Computed values

a free-standing (100) film of 3 cation layers cut from rutile (P42/mnm) SnO2, bare
functional: HSE06 on r2SCAN+rVV10 geometries
remark: not checked against measurements; the k-mesh can miss a band edge
EA (bulk band edge, mean of both faces): 6.29 eV

rutile TiO₂ (P4₂/mnm), H in an interstitial position (Hᵢ), in the q = +1 charge state
functional: r2SCAN meta-GGA
Bader charge on a single O atom at 1.0 Å from the defect centre: -1.32 e
Bader charge on a single O atom at 2.0 Å from the defect centre: -1.20 e
⟨q_Bader⟩ over 2 O atoms at 2.2 Å from the defect centre: -1.18 e
⟨q_Bader⟩ over 2 O atoms at 2.4 Å from the defect centre: -1.17 e
Bader charge on a single Ti atom at 2.4 Å from the defect centre: 2.32 e
⟨q_Bader⟩ over 2 Ti atoms at 2.5 Å from the defect centre: 2.33 e

AlN(101̄0) fully covered with Al–NH₂ and N–H groups (one adsorbate per top-layer Al or N), band of the rock of CH3 bonded to N (the highest in wavenumber of 3 such; 3 modes per cell) at the reacting site after the step N-H* + Hf(NMe2)4 → N-Hf(NMe2)3* + HNMe2, in-plane cell area of 0.9 nm²
functional: rev-vdW-DF2
remark: not checked against measurements; the product may have lower forms
infrared intensity per cell for polarization perpendicular to the surface: 12 km/mol

gas-phase dissociative ionization e⁻ + SeCl(NHMe) → SeCl⁺ + NHMe + 2 e⁻
functional: B2GP-PLYP-D3(BJ)//ωB97X-D3(BJ)
remark: not checked against measurements
0 K thermochemical limit for the reaction: 11.76 eV

a-InGaZnO₄ (cooling rate 3 K/ps), O atom (bonded to 1 In, 2 Ga and 1 Zn; 3.35 Å from the defect) at interstitial H (charge +1; as a hydroxyl; nearest metals Ga at 2.3 Å, In at 2.5 Å, In at 2.8 Å, In at 3.1 Å and Zn at 3.2 Å)
functional: HSE06 on r2SCAN geometries
remark: such values missed their lab check; a learned potential made the glass; the sign means little, as η is near 1
NQCC C_Q for ¹⁷O: 2.02 MHz

rutile TiO₂ with 1 Ti replaced by Si in a supercell of 8 formula units, (110) film clamped to the lattice of RuO2, space group P1, the ideal rutile cell's axes a ≤ b, single domain at 0 K and fixed strain
functional: r2SCAN+rVV10 with PBEsol's Born charges and ε∞
remark: this method missed its lab check; for one orientation of the dopants; seems to include a switch that may be irreversible; the cell is polar, so this may be a frozen ferroelectric's response; r2SCAN+rVV10 missed a lab check of how strain shifts anatase's soft mode; undoped rutile TiO2 comes out much too soft
through-thickness polarization induced by a 1 MV/cm field (polarity with the stronger response): 14.22 μC cm⁻²
out-of-plane energy storage density at 1 MV/cm (softer polarity): 6.17 J/cm³

attack by two HF(aq) on the SiN_x model cluster Si(NHSiH₃)₂F-NHSiH₃ with rupture of the Si–N bond, 3 extra explicit H2O, [preassociated etchant] = 1 M, associative alternative to the lowest-energy path found
functional: ωB97M-V/C-PCM//B3LYP-D4
remark: this method missed its lab check; ωB97M-V's Si-N barriers are far below those from measured etch rates
ΔG‡ at 25 °C (maximum rise in G from the reactants or any prior minimum): 53.0 kJ mol⁻¹

tetragonal LuZnSn₂ (P4/nmm), at the r2SCAN equilibrium geometry
functional: DFT (PBEsol)
average Fermi velocity: 8.34 ×10⁵ m/s

reaction Mo(N(CH3)2)2(NH)* → Mo(N(CH3)2)2* + NH* on Mo/N-terminated β-Mo2N(001)
functional: RPBE//rev-vdW-DF2
remark: this method puts whole depositions too far uphill
ΔE_rxn (species adsorbed separately): -0.23 eV

BuSH adsorbed on bare RuAl(110), coverage 1.00 × 10¹⁴ cm⁻², molecular state
functional: rev-vdW-DF2
remark: the same calculation in r2SCAN+rVV10 missed its lab check; at best metastable, as a reacted form is lower in r2SCAN+rVV10
E_ad (negative values indicate attraction to the surface): -1.75 eV

Ta adatom on free-standing 1L 1H-WS₂ with one top-face S atom exchanged for O
functional: RPBE on r2SCAN+rVV10 geometries
remark: not checked against measurements; a trap on the path costs more to leave; from below, a trap on the path costs more to leave
top-to-bottom penetration barrier (E_b) from the as-landed adsorbed state: 3.16 eV
out-of-plane diffusion barrier across the sheet from the bottom side, from the landing site: 2.05 eV

aqueous cleavage of the Si-F bond of Si(OSiH3)3-F (a cluster model of fluorinated SiO2) by OH⁻, 3 added explicit waters, c(etchant) = 1 mol/L, along the associative path
functional: DLPNO-CCSD(T)/CBS//B3LYP-D4 plus ωB97M-V/SMD solvation
remark: this method missed its lab check
Gibbs free energy of the reactant complex relative to the separated reactants at 25 °C: 39.5 kJ mol⁻¹
Gibbs free energy change for forming the intermediate adduct from the separated reactants at 25 °C: -19.3 kJ mol⁻¹
Gibbs free energy of TS2 (Si–F bond cleavage) relative to the separated reactants at 25 °C: -9.4 kJ mol⁻¹
ΔG of the product complex vs. separated reactants (25 °C): -23.4 kJ mol⁻¹